Relaxed structures from a DFT study of the reaction SnCl2(g) → SnCl2* (addition to dangling bonds; the Sn atom bridges the two sites) at neighbouring atoms of two dimers in one row (bare Ge and bare Ge) on clean Ge(001)-2×1

They can include metastable forms and reference structures, such as a clean host or a free molecule. Learned potentials proposed many of the starting structures, and made any amorphous part.

A slab (Cl2Ge112H32Sn), relaxed in r2SCAN+rVV10 with the first 64 atoms held:
147
Lattice="16.001 0 0 0 16.001 0 0 0 27.5" pbc="T T F"
H 2 0.829 6
H 6 0.829 6
H 10.001 0.829 6
H 14.001 0.829 6
H 2 3.171 6
H 6 3.171 6
H 10.001 3.171 6
H 14.001 3.171 6
H 2 4.829 6
H 6 4.829 6
H 10.001 4.829 6
H 14.001 4.829 6
H 2 7.171 6
H 6 7.171 6
H 10.001 7.171 6
H 14.001 7.171 6
H 2 8.83 6
H 6 8.83 6
H 10.001 8.83 6
H 14.001 8.83 6
H 2 11.172 6
H 6 11.172 6
H 10.001 11.172 6
H 14.001 11.172 6
H 2 12.83 6
H 6 12.83 6
H 10.001 12.83 6
H 14.001 12.83 6
H 2 15.172 6
H 6 15.172 6
H 10.001 15.172 6
H 14.001 15.172 6
Ge 2 2 7
Ge 6 2 7
Ge 10.001 2 7
Ge 14.001 2 7
Ge 2 6 7
Ge 6 6 7
Ge 10.001 6 7
Ge 14.001 6 7
Ge 2 10.001 7
Ge 6 10.001 7
Ge 10.001 10.001 7
Ge 14.001 10.001 7
Ge 2 14.001 7
Ge 6 14.001 7
Ge 10.001 14.001 7
Ge 14.001 14.001 7
Ge 0 2 8.414
Ge 4 2 8.414
Ge 8.001 2 8.414
Ge 12.001 2 8.414
Ge 0 6 8.414
Ge 4 6 8.414
Ge 8.001 6 8.414
Ge 12.001 6 8.414
Ge 0 10.001 8.414
Ge 4 10.001 8.414
Ge 8.001 10.001 8.414
Ge 12.001 10.001 8.414
Ge 0 14.001 8.414
Ge 4 14.001 8.414
Ge 8.001 14.001 8.414
Ge 12.001 14.001 8.414
Ge 4.06 0 9.82
Ge 7.984 0 9.82
Ge 12.068 0 9.82
Ge 15.986 0 9.824
Ge 4.011 3.999 9.823
Ge 7.943 4.003 9.829
Ge 12.016 4.002 9.829
Ge 15.938 3.999 9.821
Ge 4.062 8.001 9.819
Ge 7.992 8 9.829
Ge 12.068 7.999 9.83
Ge 15.987 8.001 9.824
Ge 4.011 12.001 9.823
Ge 7.944 11.999 9.829
Ge 12.018 11.999 9.828
Ge 15.937 12.002 9.822
Ge 2.031 0 11.141
Ge 1.967 3.999 11.144
Ge 2.033 8 11.141
Ge 1.966 12 11.144
Ge 10.032 15.998 11.125
Ge 9.972 3.994 11.16
Ge 10.033 8.001 11.159
Ge 9.974 12.005 11.157
Ge 6.026 0 11.32
Ge 14.032 0 11.332
Ge 5.969 3.997 11.323
Ge 13.976 3.998 11.329
Ge 6.026 8.002 11.32
Ge 14.038 8.001 11.334
Ge 5.969 12.006 11.322
Ge 13.976 12.004 11.33
Ge 1.998 1.998 12.533
Ge 10.012 1.985 12.532
Ge 2.002 6.001 12.53
Ge 2.001 9.998 12.534
Ge 1.999 14.001 12.531
Ge 10.012 14.012 12.532
Ge 10.026 6 12.557
Ge 10.025 9.999 12.552
Ge 5.993 1.996 12.782
Ge 13.998 1.998 12.792
Ge 5.992 6 12.776
Ge 14.004 5.996 12.787
Ge 5.995 10.004 12.774
Ge 13.999 10.006 12.788
Ge 5.996 14.006 12.783
Ge 13.997 14.002 12.796
Ge 3.912 1.869 14.125
Ge 11.915 1.866 14.134
Ge 0.085 2.13 14.128
Ge 8.083 2.099 14.108
Ge 0.09 5.873 14.123
Ge 8.074 5.922 14.098
Ge 3.915 6.13 14.123
Ge 3.918 9.875 14.123
Ge 0.086 10.131 14.125
Ge 8.079 10.094 14.092
Ge 0.088 13.873 14.126
Ge 8.085 13.89 14.109
Ge 3.912 14.135 14.124
Ge 11.913 14.136 14.137
Ge 11.947 6.167 14.156
Ge 11.939 9.846 14.158
Ge 0.987 0.001 14.914
Ge 3.015 4.001 14.907
Ge 11.046 4.027 14.874
Ge 0.985 8.003 14.916
Ge 3.016 12.005 14.907
Ge 11.029 11.983 14.886
Ge 8.991 15.996 14.924
Ge 8.825 8.007 15.09
Ge 8.652 4.022 15.625
Ge 3.379 0.001 15.743
Ge 0.627 4.003 15.739
Ge 3.388 8.003 15.735
Ge 0.627 12.001 15.738
Ge 8.635 11.981 15.653
Ge 11.385 0.002 15.766
Ge 11.373 8.004 15.806
Sn 8.062 8.051 17.76
Cl 9.37 6.14 18.401
Cl 9.569 9.806 18.415

A slab (Cl2Ge112H32Sn), relaxed in r2SCAN+rVV10 with the first 64 atoms held:
147
Lattice="16.001 0 0 0 16.001 0 0 0 27.5" pbc="T T F"
H 2 0.829 6
H 6 0.829 6
H 10.001 0.829 6
H 14.001 0.829 6
H 2 3.171 6
H 6 3.171 6
H 10.001 3.171 6
H 14.001 3.171 6
H 2 4.829 6
H 6 4.829 6
H 10.001 4.829 6
H 14.001 4.829 6
H 2 7.171 6
H 6 7.171 6
H 10.001 7.171 6
H 14.001 7.171 6
H 2 8.83 6
H 6 8.83 6
H 10.001 8.83 6
H 14.001 8.83 6
H 2 11.172 6
H 6 11.172 6
H 10.001 11.172 6
H 14.001 11.172 6
H 2 12.83 6
H 6 12.83 6
H 10.001 12.83 6
H 14.001 12.83 6
H 2 15.172 6
H 6 15.172 6
H 10.001 15.172 6
H 14.001 15.172 6
Ge 2 2 7
Ge 6 2 7
Ge 10.001 2 7
Ge 14.001 2 7
Ge 2 6 7
Ge 6 6 7
Ge 10.001 6 7
Ge 14.001 6 7
Ge 2 10.001 7
Ge 6 10.001 7
Ge 10.001 10.001 7
Ge 14.001 10.001 7
Ge 2 14.001 7
Ge 6 14.001 7
Ge 10.001 14.001 7
Ge 14.001 14.001 7
Ge 0 2 8.414
Ge 4 2 8.414
Ge 8.001 2 8.414
Ge 12.001 2 8.414
Ge 0 6 8.414
Ge 4 6 8.414
Ge 8.001 6 8.414
Ge 12.001 6 8.414
Ge 0 10.001 8.414
Ge 4 10.001 8.414
Ge 8.001 10.001 8.414
Ge 12.001 10.001 8.414
Ge 0 14.001 8.414
Ge 4 14.001 8.414
Ge 8.001 14.001 8.414
Ge 12.001 14.001 8.414
Ge 4.056 0.001 9.82
Ge 15.993 0.003 9.818
Ge 4.018 4.003 9.834
Ge 7.938 4.001 9.834
Ge 11.998 3.998 9.833
Ge 15.933 4 9.821
Ge 4.061 7.995 9.82
Ge 7.989 8.003 9.834
Ge 12.063 7.999 9.822
Ge 15.995 7.997 9.819
Ge 4.014 12.002 9.824
Ge 7.944 12 9.822
Ge 12.029 12.007 9.813
Ge 15.946 12.002 9.819
Ge 7.976 15.998 9.823
Ge 12.057 15.998 9.827
Ge 2.029 -0.001 11.148
Ge 10.016 0.005 11.148
Ge 1.963 4 11.142
Ge 2.033 7.996 11.144
Ge 1.972 11.994 11.146
Ge 9.989 11.991 11.124
Ge 9.958 4.023 11.177
Ge 10.043 7.976 11.156
Ge 6.019 0.012 11.328
Ge 14.036 0.015 11.315
Ge 13.961 4.003 11.321
Ge 6.018 7.984 11.327
Ge 14.038 7.983 11.31
Ge 5.977 11.992 11.326
Ge 13.979 11.999 11.318
Ge 5.977 4.024 11.352
Ge 1.995 2 12.533
Ge 1.985 5.996 12.536
Ge 2.008 9.995 12.534
Ge 10.011 10.01 12.512
Ge 2.002 13.996 12.532
Ge 9.992 13.979 12.525
Ge 10.001 1.994 12.55
Ge 9.95 6.012 12.593
Ge 5.985 2.009 12.796
Ge 14.001 2.007 12.785
Ge 6.022 6.017 12.844
Ge 13.968 5.993 12.785
Ge 5.964 9.987 12.772
Ge 14.024 9.984 12.755
Ge 5.955 14.003 12.775
Ge 14.037 14.016 12.758
Ge 8.083 9.857 14.015
Ge 3.901 1.872 14.136
Ge 11.917 1.905 14.134
Ge 0.082 2.125 14.128
Ge 8.066 2.199 14.144
Ge 0.052 5.853 14.114
Ge 3.9 6.132 14.129
Ge 11.896 6.159 14.145
Ge 3.903 9.842 14.146
Ge 11.956 9.769 14.085
Ge 0.085 10.115 14.109
Ge 0.095 13.862 14.127
Ge 8.045 14.048 14.113
Ge 3.893 14.118 14.144
Ge 11.946 14.189 14.066
Ge 8.11 6.007 14.217
Ge 11.305 11.977 14.807
Ge 3 4.005 14.913
Ge 10.993 4.035 14.912
Ge 0.954 7.975 14.885
Ge 3.015 11.973 14.929
Ge 0.982 15.997 14.914
Ge 9.038 0.118 14.953
Ge 8.841 11.919 15.078
Ge 8.782 8.042 15.501
Ge 11.436 0.013 15.743
Ge 0.607 3.997 15.738
Ge 8.62 4.059 15.741
Ge 0.61 11.98 15.74
Ge 3.37 15.999 15.75
Ge 3.327 7.984 15.754
Ge 11.376 8.008 15.777
Cl 5.812 10.012 16.919
Cl 8.88 11.518 17.392
Sn 7.841 9.064 17.884

A slab (Cl2Ge112H34Sn), relaxed in r2SCAN+rVV10 with the first 64 atoms held:
149
Lattice="16.001 0 0 0 16.001 0 0 0 27.5" pbc="T T F"
H 2 0.829 6
H 6 0.829 6
H 10.001 0.829 6
H 14.001 0.829 6
H 2 3.171 6
H 6 3.171 6
H 10.001 3.171 6
H 14.001 3.171 6
H 2 4.829 6
H 6 4.829 6
H 10.001 4.829 6
H 14.001 4.829 6
H 2 7.171 6
H 6 7.171 6
H 10.001 7.171 6
H 14.001 7.171 6
H 2 8.83 6
H 6 8.83 6
H 10.001 8.83 6
H 14.001 8.83 6
H 2 11.172 6
H 6 11.172 6
H 10.001 11.172 6
H 14.001 11.172 6
H 2 12.83 6
H 6 12.83 6
H 10.001 12.83 6
H 14.001 12.83 6
H 2 15.172 6
H 6 15.172 6
H 10.001 15.172 6
H 14.001 15.172 6
Ge 2 2 7
Ge 6 2 7
Ge 10.001 2 7
Ge 14.001 2 7
Ge 2 6 7
Ge 6 6 7
Ge 10.001 6 7
Ge 14.001 6 7
Ge 2 10.001 7
Ge 6 10.001 7
Ge 10.001 10.001 7
Ge 14.001 10.001 7
Ge 2 14.001 7
Ge 6 14.001 7
Ge 10.001 14.001 7
Ge 14.001 14.001 7
Ge 0 2 8.414
Ge 4 2 8.414
Ge 8.001 2 8.414
Ge 12.001 2 8.414
Ge 0 6 8.414
Ge 4 6 8.414
Ge 8.001 6 8.414
Ge 12.001 6 8.414
Ge 0 10.001 8.414
Ge 4 10.001 8.414
Ge 8.001 10.001 8.414
Ge 12.001 10.001 8.414
Ge 0 14.001 8.414
Ge 4 14.001 8.414
Ge 8.001 14.001 8.414
Ge 12.001 14.001 8.414
Ge 7.982 0.001 9.828
Ge 15.98 -0.001 9.83
Ge 4.018 4.002 9.833
Ge 7.939 4.002 9.832
Ge 11.999 4.003 9.834
Ge 15.936 3.999 9.822
Ge 4.055 7.993 9.818
Ge 7.98 7.996 9.817
Ge 12.067 7.99 9.81
Ge 15.992 7.998 9.822
Ge 4.011 12.006 9.82
Ge 7.953 12.003 9.819
Ge 12.038 12.013 9.807
Ge 15.949 12.005 9.821
Ge 4.059 15.999 9.828
Ge 12.046 15.997 9.838
Ge 1.965 3.995 11.144
Ge 2.031 7.996 11.149
Ge 10.034 7.974 11.113
Ge 1.973 11.994 11.15
Ge 10.002 12.033 11.112
Ge 2.027 15.995 11.15
Ge 9.957 4.019 11.179
Ge 10.008 15.991 11.173
Ge 6.03 0.001 11.338
Ge 13.965 3.995 11.325
Ge 6.018 7.983 11.317
Ge 14.03 7.999 11.316
Ge 5.975 12.007 11.309
Ge 13.986 12.015 11.322
Ge 14.019 15.995 11.339
Ge 5.979 4.01 11.35
Ge 10.104 10.004 12.397
Ge 1.995 1.996 12.535
Ge 1.986 5.993 12.535
Ge 2.025 9.994 12.54
Ge 1.998 13.994 12.541
Ge 9.995 2.003 12.555
Ge 9.94 6.028 12.571
Ge 10.004 13.987 12.563
Ge 5.978 10 12.735
Ge 5.991 2.001 12.804
Ge 14 2.001 12.795
Ge 6.004 6.01 12.831
Ge 14.004 5.999 12.777
Ge 14.044 10.003 12.759
Ge 5.98 13.991 12.798
Ge 13.987 14.001 12.813
Ge 8.171 10.007 13.825
Ge 11.932 10.01 14.018
Ge 3.902 1.87 14.137
Ge 11.916 1.867 14.148
Ge 0.085 2.121 14.134
Ge 0.074 5.862 14.134
Ge 11.902 6.044 14.095
Ge 3.896 6.133 14.132
Ge 3.931 9.86 14.143
Ge 0.105 10.126 14.124
Ge 0.084 13.856 14.137
Ge 3.903 14.123 14.144
Ge 11.878 14.095 14.132
Ge 8.077 2.15 14.151
Ge 8.087 5.931 14.214
Ge 8.064 13.959 14.163
Ge 3.002 4.002 14.918
Ge 0.983 7.99 14.905
Ge 3.031 11.984 14.94
Ge 0.983 15.989 14.917
Ge 9.044 0.057 14.97
Ge 10.958 3.967 14.955
Ge 8.707 8.121 15.305
Ge 11.216 8.064 15.314
Ge 8.817 11.869 15.302
Ge 11.313 12.001 15.282
Ge 0.61 3.992 15.749
Ge 8.584 4.015 15.782
Ge 3.368 7.996 15.757
Ge 0.626 11.988 15.757
Ge 3.373 15.999 15.753
Ge 11.43 15.984 15.752
H 11.767 8.074 16.749
H 11.801 11.92 16.739
Sn 8.105 10.039 17.177
Cl 5.733 10.243 17.342
Cl 8.787 10.031 19.44

A slab (Cl2Ge112H32Sn), relaxed in r2SCAN+rVV10 with the first 64 atoms held:
147
Lattice="16.001 0 0 0 16.001 0 0 0 27.5" pbc="T T F"
H 2 0.829 6
H 6 0.829 6
H 10.001 0.829 6
H 14.001 0.829 6
H 2 3.171 6
H 6 3.171 6
H 10.001 3.171 6
H 14.001 3.171 6
H 2 4.829 6
H 6 4.829 6
H 10.001 4.829 6
H 14.001 4.829 6
H 2 7.171 6
H 6 7.171 6
H 10.001 7.171 6
H 14.001 7.171 6
H 2 8.83 6
H 6 8.83 6
H 10.001 8.83 6
H 14.001 8.83 6
H 2 11.172 6
H 6 11.172 6
H 10.001 11.172 6
H 14.001 11.172 6
H 2 12.83 6
H 6 12.83 6
H 10.001 12.83 6
H 14.001 12.83 6
H 2 15.172 6
H 6 15.172 6
H 10.001 15.172 6
H 14.001 15.172 6
Ge 2 2 7
Ge 6 2 7
Ge 10.001 2 7
Ge 14.001 2 7
Ge 2 6 7
Ge 6 6 7
Ge 10.001 6 7
Ge 14.001 6 7
Ge 2 10.001 7
Ge 6 10.001 7
Ge 10.001 10.001 7
Ge 14.001 10.001 7
Ge 2 14.001 7
Ge 6 14.001 7
Ge 10.001 14.001 7
Ge 14.001 14.001 7
Ge 0 2 8.414
Ge 4 2 8.414
Ge 8.001 2 8.414
Ge 12.001 2 8.414
Ge 0 6 8.414
Ge 4 6 8.414
Ge 8.001 6 8.414
Ge 12.001 6 8.414
Ge 0 10.001 8.414
Ge 4 10.001 8.414
Ge 8.001 10.001 8.414
Ge 12.001 10.001 8.414
Ge 0 14.001 8.414
Ge 4 14.001 8.414
Ge 8.001 14.001 8.414
Ge 12.001 14.001 8.414
Ge 4.059 -0.001 9.826
Ge 15.987 0.001 9.824
Ge 4.014 4.003 9.833
Ge 7.938 4.003 9.835
Ge 11.994 4.003 9.839
Ge 15.93 4.001 9.824
Ge 4.056 7.993 9.817
Ge 7.988 7.998 9.825
Ge 12.076 7.99 9.813
Ge 15.993 7.998 9.821
Ge 4.009 12.006 9.818
Ge 7.945 12.002 9.82
Ge 12.041 12.014 9.805
Ge 15.948 12.003 9.821
Ge 7.981 15.997 9.829
Ge 12.054 15.995 9.833
Ge 1.96 3.998 11.144
Ge 2.032 7.996 11.144
Ge 10.049 7.957 11.124
Ge 1.972 11.994 11.149
Ge 10.002 12.016 11.105
Ge 2.028 15.999 11.149
Ge 9.952 4.023 11.19
Ge 10.019 15.994 11.166
Ge 6.026 0.007 11.336
Ge 14.029 0.01 11.33
Ge 5.974 4.016 11.348
Ge 13.959 4.007 11.332
Ge 6.017 7.979 11.315
Ge 14.039 7.992 11.319
Ge 5.968 12.004 11.312
Ge 13.983 12.007 11.323
Ge 10.084 10 12.415
Ge 1.993 1.999 12.537
Ge 1.983 5.996 12.535
Ge 2.019 9.992 12.537
Ge 1.997 13.995 12.536
Ge 9.996 1.993 12.552
Ge 9.945 6.024 12.609
Ge 9.974 13.968 12.561
Ge 5.961 9.992 12.733
Ge 5.987 2.008 12.8
Ge 13.994 2.008 12.794
Ge 6.004 6.013 12.834
Ge 13.973 6.004 12.798
Ge 14.03 9.999 12.763
Ge 5.962 13.997 12.79
Ge 14.016 14.01 12.786
Ge 8.142 10.005 13.838
Ge 3.901 1.874 14.137
Ge 11.907 1.908 14.14
Ge 0.079 2.13 14.133
Ge 8.07 2.174 14.141
Ge 0.064 5.867 14.125
Ge 3.894 6.136 14.131
Ge 11.945 9.816 14.074
Ge 3.921 9.856 14.142
Ge 0.098 10.122 14.118
Ge 0.092 13.864 14.137
Ge 3.893 14.125 14.143
Ge 11.923 14.172 14.122
Ge 8.072 5.96 14.232
Ge 11.896 6.177 14.158
Ge 8.037 13.971 14.157
Ge 0.982 0.001 14.917
Ge 2.999 4.007 14.917
Ge 10.995 4.046 14.919
Ge 0.979 7.989 14.906
Ge 3.026 11.982 14.935
Ge 11.177 11.98 14.85
Ge 9.004 0.075 14.965
Ge 8.852 8.124 15.259
Ge 8.736 11.884 15.327
Ge 0.608 4.002 15.744
Ge 3.371 0.002 15.753
Ge 11.401 0.027 15.76
Ge 8.623 4.029 15.762
Ge 3.366 7.996 15.761
Ge 11.396 8.055 15.789
Ge 0.62 11.985 15.752
Sn 8.079 9.973 17.177
Cl 5.72 10.385 17.262
Cl 8.725 10.229 19.438
